Calculated properties

[r2SCAN] PbGe₂H₆ (C2/m) (remark: doubtful: the gap is so narrow that the bands may be inverted): harmonic average of the effective mass of holes over crystal directions = 0.150 m0
[PBEsol] AuTi₃ (P4/mmm): calculated band gap = 0.00 eV [experiment: AuTi3 (A15, Pm-3n): band gap = 0 eV (a metal, no gap)]
[PBEsol] Na2CoSe2 (Ibam), spins parallel: unit-cell edge length a = 6.387 Å, b = 11.89 Å, unit-cell parameter c = 5.720 Å, theoretical density = 4.018 g/cm^3, mean nearest-neighbour (NN) spacing = 2.594 Å
[PBEsol] BiNa₂SbO₄ (C2) (remark: doubtful): ⟨ε∞⟩ = 5.143, polarization-averaged long-wavelength refractive index = 2.268
[PBEsol] ZnB₂O₄ (I4/m): harmonic average of the effective mass of holes over crystal directions = 2.152 m0, Hill-averaged shear modulus GH = 49.26 GPa, VRH-averaged elastic modulus E = 115.8 GPa, elastic stiffness coefficient c11 = 100.1 GPa, elastic stiffness coefficient c12 = 8.03 GPa
[r2SCAN] Ba2Zn7Cd (P-4m2), -2% uniaxial strain along [110]: mean ε_trans = 0.951 %
[PBEsol] ZnS (P3m1), (101̄0) in-plane biaxial strain of -1%: harmonic average of the effective mass of holes over crystal directions = 0.388 m0, strain energy = 1.975 meV per atom, average in-plane stress (tensile positive) = -1.415 GPa [experiment: unstrained ZnS (phase not stated): hole mass = 0.58 m_e]
[r2SCAN] InAl₃Cu₂Ag (Amm2): formation energy = 0.04 eV/atom
[PBEsol] AuV₈ (I4/mmm), under uniaxial strain of +1% in the [001] direction: atomic volume = 13.4 Å3/atom
[PET-MAD-S 1.6 (machine-learned potential)] Sn3Zn2CdSe3Te3 (P31m): minimum optical phonon frequency ω_min at the Γ point (imaginary modes negative) = 40.05 1/cm
[r2SCAN] Ga₆ScAs₇ (R3m): effective mass of electrons = 0.08 m0
[PET-OMAD-S (machine-learned potential)] GaIn₃TeSe₂S (Cm), Cm ordering, 50% unlike pairs (remark: doubtful: it includes the strain energy of another functional's geometry): formation energy = -0.44 eV/atom
[PBEsol] Al₂GeSe (I4̄2d): B0 = 60 GPa
[PBEsol] Al₃Cr (I4/mmm), under uniaxial strain of +2% in the [001] direction (remark: not the ground state): strain energy = 3.231 meV per atom, σ (uniaxial, tension positive) = 3.733 GPa
[r2SCAN] InAgGd (P6̄2m): net magnetization = 2.45 μB per atom
[GW (G0W0 from HSE06)] Ga₂Ca₂O₅ (Ima2), (001) biaxial strain, ε∥ = +2%, ε⊥ = 0: calculated smallest valence-to-conduction band gap at the same k-point = 4.405 eV